Calculated properties

At the ωB97M-V/SMD//B3LYP-D4 with no outer waters level, the aqueous conversion of [Fe(C2H4NO2)3] (distorted octahedral, sextet, ligand bound by 3 amine N and 3 carboxyl O) to [Fe(C2H4NO2)3] (octahedral, doublet, ligand bound by 3 amine N and 3 carboxyl O) (ligand, in any protonation state: glycinate) (remark: not checked against measurements) shows a standard Gibbs energy change at 25 °C of 19.8 kJ/mol.

At the RPBE//r²SCAN+rVV10 level, the etch reaction GaF3(s) + 3 H(Me2amd)(g) → Ga(Me2amd)3(g) + 3 HF(g) (Me2amd = N,N'-dimethylacetamidinate) of GaF₃(s) (R-3c) (remark: only r2SCAN+rVV10 has a lab check's verdict) shows an overall reaction energy per atom removed of 1.96 eV.

According to r²SCAN+rVV10//rev-vdW-DF2, the NH₂* → NH* + H* step on an Ru(101̄5) surface pre-dosed with 8.9 NH per nm² (1.35 nm² surface supercell) (remark: the same calculation in rev-vdW-DF2 missed its lab check on clean surfaces' barriers) has an activation barrier from the adsorbed reactant of 1.64 eV and an energy of the transition state less that on the clean surface, both relative to the gas of 1.03 eV.

According to LC-ωPBE-D3(BJ)/SMD//B3LYP-D4 with no outer waters, the aqueous conversion of [La(NH2OH)(OH)(H2O)6]²⁺ (square antiprismatic, singlet, ligand bound by 1 amine N, protonated at O on N) to [La(NH2O)(H2O)6]²⁺ (dodecahedral, singlet, ligand bound by 1 O on N and 1 amine N) (balanced by liquid water; ligand, in any protonation state: hydroxylamine) (remark: not checked against measurements) has a standard Gibbs energy change at 25 °C of -4.8 kJ/mol.

At the optB88-vdW//rev-vdW-DF2 level, the reaction Rh(EtCp)(chd)* → Rh(cyclo[C(CHCH3)CHCHCHCH])(chd)* + H* on Rh(211) (chd: 1,3-cyclohexadiene) (remark: the same calculation in rev-vdW-DF2 missed its lab check; an adsorbate's ring lies on the surface, and has nearly left its metal) shows an activation barrier from the adsorbed reactant of 0.81 eV.

According to LAK on r²SCAN geometries, a Zn atom (neighbours O at 1.88, 1.91, 2.09 and 2.18 Å; nearest metal Ga at 2.90 Å; 5.64 Å from the defect) at an O vacancy with one H 6.0 Å away (charge 0; as H on metal; the missing O was bonded to 1 In and 2 Ga; the metals nearest to the vacant site are In at 2.0 Å, Zn at 2.2 Å, Ga at 2.5 Å, Ga at 3.0 Å and In at 3.1 Å) in amorphous In-Ga-Zn oxide (In:Ga:Zn = 2:3:1) (remark: a learned potential made the glass; this form is never the stable one in HSE06) has a net s spin on the atom (in its PAW sphere) of 0.006 electrons, a net p spin on the atom (in its PAW sphere) of 0.020 electrons and a net d spin on the atom (in its PAW sphere) of 0.029 electrons.

At the r²SCAN ΔSCF on HSE06 geometries level, a Hf atom (bonded to 8 O at 2.00 to 2.60 Å; 3.4 Å from the defect's centre; 3.0 Å into the amorphous HfO2 from the interface) at an O vacancy with added N (charge +5; 0.3 Å into the amorphous HfO2 from the interface) in a stack of a-HfO₂/a-InGa₃Zn₂O₈ stack (remark: atoms' shifts narrowly missed their lab check; one small model of the interface; includes a wider rearrangement of the stack; atoms move off their sites; the frozen core made Hf's shifts 21% too large in test molecules) shows a core-level Hf 4f binding-energy shift (relative to the mean line inside the amorphous HfO2 without the defect) of 0.72 eV.

According to HISS, a Ge vacancy near the interface of GeO2 on Ge(001) (5.1 Å into the Ge from interface 1, at a site bonded to 4 Ge) (remark: one site in one model; one charge is only metastable; a nearby site is lower; a lower state of another sort isn't counted; not converged with the cell's size; the same calculation in HSE06 missed its lab check) has a transition level above valence band of Ge (-3/-4) of 1.26 eV.

At the PBE0-D3(BJ)//ωB97X-D3(BJ) level, the gas-phase dissociative ionization e⁻ + VPhCl3 → VPhCl2 + Cl⁺ + 2 e⁻ (remark: not checked against measurements) shows a thermochemical threshold energy at 0 K of 16.34 eV.

According to harmonic transition-state theory on optB88-vdW//rev-vdW-DF2, the splitting of surface-bound MoBr into surface-bound Mo and Br atoms on (101̄1)-oriented, Si-terminated hexagonal MoSi₂ (remark: the same calculation in rev-vdW-DF2 missed its lab check on barriers; the surface itself rearranges; no saddle, and the path may rise further) has a log10 of the backward rate constant in s⁻¹ (300 °C, per site at unit coverages) of 12.5.

According to transition-state theory with Eckart tunneling on ωB97M-V//ωB97X-D3(BJ), the gas-phase formation of Hf(SiCl₃)Cl₃ and SiCl₄ from HfCl₄ and Si₂Cl₆ by silylation (remark: not checked against measurements) has a log10 of the reaction probability per collision (100 °C, high-pressure limit) of -31.2, a log10 of the reaction probability per collision (200 °C, high-pressure limit) of -25.8, a log10 of the reaction probability per collision (300 °C, high-pressure limit) of -22.3 and a log10 of the reaction probability per collision (400 °C, high-pressure limit) of -19.8.

According to optB88-vdW on rev-vdW-DF2 geometries, an ordered monolayer of C6H6O (R-OH → RO* + ½ H2, R = phenyl) on Ag(111) (clean surface) (remark: this kind of calculation missed its lab check) has a packing density with the lowest energy per molecule (out of 3.47, 3.97 and 4.63) of 4.63 molecules/nm².